Simulation summary

Compound  Symmetry  Case  Functional  Remark  Result
Ba4ZrTaRu2O12  R-3m  under biaxial strain of +1% in the (0001) plane  DFT-HSE06  -  maximum local spin moment 1.165 μB
InAu2Sb  P4/mmm  -  DFT-PBEsol  -  mean density of states in a window of roughly ±0.2 eV centred on EF 0.394 states/eV per atom; Fermi velocity averaged over the Fermi surface 10.64 10⁵ m/s
intermetallic ZrNb3Os  R3m  -  DFT-r2SCAN  -  mean density of states in a window of roughly ±0.2 eV centred on EF 0.887 states/eV per atom
Co5Al4Sn  P4/mmm  -  DFT (LDA)  -  heat of formation -0.50 eV/atom
PbMn2F6  P-31m  spins alternating (0001) planes  DFT-r2SCAN  -  volume 15.4 Å^3/atom
B11 TiAg  -  +0.8% [110] uniaxial strain  PET-OMAD-S (machine-learned potential)  -  ΔE vs. the undeformed cell 0.071 meV/atom; uniaxial tensile stress (negative in compression) 0.163 GPa
cobalt iron boride CoFe7B4  Amm2  under an applied pressure of 12 GPa  DFT-PBEsol  -  length of lattice vector a 6.936 Å; lattice parameter b 4.078 Å; unit-cell parameter c 6.972 Å; density 8.305 g/cm3; mean NN distance 2.074 Å; minimum first-shell distance around Fe 2.098 Å
magnesium zinc tin oxide Mg2ZnSn3O6  Cm  -  DFT-PBEsol  -  volume 16.6 Å^3/atom
TiMoS2Te2  P3m1  -  r2SCAN+D3(BJ)  doubtful: the gap is so narrow that the bands may be crossed or inverted  computed band gap 0.02 eV
C2H6IN  Pbca  -  rVV10  -  shear modulus (VRH average) 2.95 GPa; modulus of elasticity (Hill average) 7.91 GPa; Poisson's ratio (Hill) 0.341
C5H12N2S  P21/c  under an applied pressure of 0.5 GPa  MS0  -  computed smallest direct gap 4.489 eV
YZr2Au4Zn  R-3m  -  DFT-r2SCAN  -  density 11.62 g/cm3; mean NN distance 2.793 Å; length of lattice vector a 4.736 Å; unit-cell parameter c 24.82 Å; average nearest-neighbor distance at the 14-coordinate Au site 3.182 Å
Sc2TiC2  C2/m  on the lattice of Sc2MnC2  DFT-PBEsol  -  mean density of states in a window of roughly ±0.2 eV centred on EF 0.691 states/eV per atom
Ca3Sc4O9  R3  -  DFT-PBEsol  -  density 3.601 g/cm3; mean NN distance 2.101 Å; length of lattice vector a 5.506 Å; unit-cell parameter c 23.40 Å; average distance from the Ca site to its first coordination shell 2.378 Å
Co2In3  P-3m1  -  DFT-r2SCAN  doubtful  bulk modulus B0 96 GPa
sodium calcium beryllium fluoride Na2CaBe2F8  R-3m  -  DFT-PBEsol  -  volume 11.1 Å^3/atom
ordered Ag2HfSe2.5S0.5  Pm  -  DFT-PBEsol  -  average distance from the Ag site to its first coordination shell 2.858 Å
In2Fe2SbTe3  Imm2  -  DFT-PBEsol  -  density 7.276 g/cm3; mean NN distance 2.691 Å; length of lattice vector a 5.745 Å; lattice parameter b 5.833 Å; unit-cell parameter c 11.52 Å; average nearest-neighbor distance at the 6-coordinate Fe site 2.812 Å
Ga4AlN2As3  Imm2  -  DFT-r2SCAN  -  heat of formation -0.39 eV/atom
intermetallic Ta9Ir  C2/m  -2% [010] uniaxial strain  DFT-PBEsol  -  volume 17.1 Å^3/atom
Nb2CSb MAX phase  -  -  PET-OMat-S (machine-learned potential)  -  shear modulus (VRH average) 83.11 GPa; modulus of elasticity (Hill average) 214.2 GPa; C11 265.7 GPa; C12 115.9 GPa; C13 122.7 GPa; C33 264.4 GPa
cobalt nickel germanide CoNi3Ge2  P4mm  fixed PtNi3Ge2 cell  DFT-r2SCAN  doubtful: the cells may be in different spin or electronic states, so their differences needn't come from the stated change  reflectance R at λ = 589 nm 58.09 %; refractive index n (λ = 589 nm) 3.074; 589 nm extinction coefficient 3.569; refractive index n (λ = 193 nm) 1.344; 193 nm extinction coefficient 1.922
Sr2Ca2Sb2Te  I4/mmm  -  DFT-r2SCAN  -  heat of formation -1.15 eV/atom
manganese aluminum oxide Mn6Al2O  P-3m1  -  DFT-PBEsol  -  total magnetic moment per atom 1.02 μB/atom
tin carbide Sn2C3  Imma  -  rVV10  doubtful: the k-mesh, or the interpolation on it, may be too coarse  mean density of states in a window of roughly ±0.2 eV centred on EF 0.372 states/eV per atom
molybdenum gallium oxide MoGaO2  R-3m  -  DFT-HSE06  -  mean density of states in a window of roughly ±0.2 eV centred on EF 0.190 states/eV per atom; Fermi velocity averaged over the Fermi surface 9.103 10⁵ m/s
MgNiC2O6  R-3  -  DFT-r2SCAN  -  total magnetic moment per atom 0.20 μB/atom
TeSeO4  C2  -  B1WC  -  computed band gap 3.13 eV
Ir7Ni3  C2/m  +2.25% biaxial strain in the (001) plane, other dimensions held  DFT-PBEsol  -  mean density of states in a window of roughly ±0.2 eV centred on EF 1.606 states/eV per atom; spin polarization ratio near the Fermi energy 1.63 %; maximum local spin moment 0.381 μB; ΔE vs. the undeformed cell 29.17 meV/atom; half-trace of the in-plane stress tensor (compression negative) 15.25 GPa
intermetallic GdPd2Ga3  P6/mmm  -  DFT-PBEsol  without LO-TO splitting  highest optical phonon frequency at Γ 273 1/cm
intermetallic TaTiCo6  Pmm2  under biaxial strain of +2% in the (001) plane, other dimensions fixed  DFT-PBEsol  -  mean density of states in a window of roughly ±0.2 eV centred on EF 1.161 states/eV per atom; spin polarization ratio near the Fermi energy -53.77 %; maximum local spin moment 1.025 μB; ΔE vs. the undeformed cell 15.12 meV/atom; half-trace of the in-plane stress tensor (compression negative) 9.991 GPa
Ca2N2Br  C2/c  under biaxial strain of +1% in the (010) plane  DFT-r2SCAN  -  length of lattice vector a 14.56 Å; lattice parameter b 3.903 Å; unit-cell parameter c 6.606 Å; density 3.411 g/cm3; mean NN distance 2.031 Å; minimum first-shell distance around Ca 2.238 Å